| Formula | Symmetry | System | Method | Remark | Result |
|---|---|---|---|---|---|
| Mn2 Pd1 Zn1 | P4/mmm | +2.4% biaxial strain in the (001) plane, other dimensions held | AM05 | not the ground state | density of states within about 0.2 eV of the Fermi energy 0.649 states/eV per atom; mean Fermi speed 4.500 10⁵ m/s; spin polarisation near the Fermi level -41.62 %; largest local magnetic moment (spin contribution) 3.705 μ_B |
| InCr2SbO8 | C2/c | - | PBE+U | - | formation energy from the elements -1.79 eV per atom |